At the r²SCAN ΔSCF on r²SCAN+rVV10 geometries level, a surface O atom (bonded to Si, and to O of the adsorbate; accepting an H bond from O; 2.0 Å below the adsorbate-free surface's top heavy atom) beside adsorbed atomic O on amorphous SiO2 with 4.1 OH per nm² (coverage 0.69 per nm²) (remark: its lab check passed, but had no case like this; one small patch, and a learned potential made the glass; the surface is metastable, as it has a lower form; a bond of the surface opens) shows an initial-state part of the O 1s shift (relative to the substrate's own line) of 1.71 eV. At the PBEsol ΔSCF on HSE06 geometries level, an O atom (bonded to 2 Si at 1.62 Å with an angle of 149°; 1.6 Å from the defect's centre; 1.8 Å into the amorphous SiO2 from the interface) at a Si dangling bond (backed by two O and one Si) (charge 0; spin moment 1 μB; 1.4 Å into the amorphous SiO2 from the interface) in a stack of SiO2 on Si(110) (remark: atoms' shifts narrowly missed their lab check; one small model of the interface) shows an initial-state part of the O 1s shift (relative to the same atom without the defect) of 0.19 eV and a final-state (screening) part of the O 1s shift (relative to the same atom without the defect) of -0.29 eV. At the r²SCAN ΔSCF on r²SCAN+rVV10 geometries level, an O atom (in C2F3O2; bonded to C; accepting an H bond from O) of the adsorbed product of the step OH* + CF3COOH → O2CCF3* + H2O on hydroxylated alpha-phase Al2O3 (0001) with 15.3 × 10¹⁴ bridging OH groups per cm² (coverage 0.73 per nm²) (remark: not checked against measurements; the product may have lower forms) shows an initial-state part of the O 1s shift (relative to O bonded to C in gaseous CF3COOH) of -1.64 eV. At the r²SCAN ΔSCF on r²SCAN+rVV10 geometries level, an O atom (bonded to H and C, and to Ti of the surface; donating an H bond to N) of intact adsorbed BuOH on pristine TiN(100) (coverage 0.86 per nm²) (remark: not checked against measurements) shows an initial-state part of the O 1s shift (relative to O bonded to H and C in gaseous BuOH, after adding the adsorbate-free surface's work function) of 1.22 eV. According to r²SCAN ΔSCF on r²SCAN+rVV10 geometries, an O atom (bonded to H and O; donating an H bond to N) of intact adsorbed H2O2 on pristine AlN(10-10) (coverage 1.08 per nm²) (remark: not checked against measurements; at best metastable, as a reacted form is lower) has an initial-state part of the O 1s shift (relative to O bonded to H and O in gaseous H2O2) of -0.20 eV. According to r²SCAN ΔSCF on r²SCAN+rVV10 geometries, an O atom (bonded to C, and to Si of the surface; O-C 1.20 Å, O-surface Si 1.95 Å) of intact adsorbed Cr(CO)6 on clean Si(100)-p(2×2) surface with asymmetric dimers (coverage 0.85 per nm²) (remark: not checked against measurements) has an initial-state part of the O 1s shift (relative to O bonded to C in gaseous Cr(CO)6) of 0.84 eV. According to r²SCAN ΔSCF on r²SCAN+rVV10 geometries, an O atom (in ClMoO2; bonded to Mo) of the adsorbed product of the step MoO2Cl2 → MoO2Cl* + Cl* on pristine (10-10)-oriented slab of wurtzite-phase ZnO (coverage 0.75 per nm²) (remark: not checked against measurements; the product may have lower forms) has an initial-state part of the O 1s shift (relative to O bonded to Mo in gaseous MoO2Cl2) of -0.25 eV. According to r²SCAN ΔSCF on r²SCAN+rVV10 geometries, an O atom (in C6H18N3O3Zr; bonded to C and O) of the adsorbed product of the step O-Zr(NMe2)3* + O3 → O-Zr(NMe2)2(NMeCH2-OOOH)* (earlier: Zr(NMe2)4 binds at O-H and loses NMe2 as HNMe2) on monoclinic ZrO2(-111) hydroxylated to 4.5 bridged OH groups/nm² (coverage 0.75 per nm²) (remark: not checked against measurements; the product may have lower forms) has an initial-state part of the O 1s shift (relative to O bonded to O in gaseous O3) of -0.97 eV.